Simulation summary

We ran one-shot HSE06 on r2SCAN+rVV10 orbitals and geometries on a free-standing (010) film of 6 cation layers cut from polar orthorhombic (Pca21) HfO2 (polar axis c, 1×2 cell, bare) (remark: not checked against measurements; it may have no barrier to the lower form; only metastable) and found that its surface energy (mean of both faces) is 1.93 J/m2 and its energy relative to the bulk monoclinic (P21/c) phase is 601.2 meV per cation.
We ran LDA on r2SCAN+rVV10 geometries on an isolated slab with 6 metal-atom layers built from bulk P42/nmc ZrO2 in the (110) orientation (2 adsorbed HF per face per 26 Å² surface unit cell, indices based on a 3.6 × 3.6 × 5.2 Å unit cell) (remark: not checked against measurements; it may have no barrier to the lower form; only metastable) and found that its surface energy (mean of both faces, relative to the crystal and free HF at 0 K) is -1.21 J/m2 and its energy relative to the bulk monoclinic (P21/c) phase and free HF at 0 K is -277.3 meV per cation.